First-principles data

FeCoPd6 in P4/mmm was studied in r²SCAN, where its bulk modulus equals 182 GPa. Within r2SCAN+rVV10, Sr3Au2 in R-3 is found to have a bulk modulus of 32 GPa. Within r2SCAN+U, GdY3Fe4O12 in Pm is found to have a bulk modulus of 193 GPa. Within LDA, Sc3Al5O12 in Ia-3d is found to have a bulk modulus of 202 GPa. Within r2SCAN+rVV10, La10S19 in P42/n is found to have a bulk modulus of 79 GPa. Ba2HfO4 in I4/mmm was studied in r2SCAN+rVV10, where its bulk modulus equals 124 GPa. Li2GeO3 in Cmc21 was studied in r²SCAN, where its bulk modulus equals 76 GPa. Within r²SCAN, Zn7FeTa8O28 in P1 is found to have a bulk modulus of 131 GPa. Within r²SCAN, K3MnCrO8 in R3m is found to have a bulk modulus of 31 GPa. Within r2SCAN+rVV10, Hg2CdSe2S in Cm is found to have a bulk modulus of 56 GPa. Y2AuTe in Cmcm was studied in r2SCAN+rVV10, where its bulk modulus equals 75 GPa. Within r2SCAN+rVV10, Bi3SbS6 in P21/m is found to have a bulk modulus of 34 GPa. NaLaOsH6 in F-43m was studied in r²SCAN, where its bulk modulus equals 64 GPa. Within r2SCAN+rVV10, SnGe2Si in I-42d is found to have a bulk modulus of 71 GPa. Zn3Mn2Ta4O16 in P1 was studied in r²SCAN, where its bulk modulus equals 125 GPa. CuBe2GaS4 in I-42m was studied in r²SCAN, where its bulk modulus equals 92 GPa.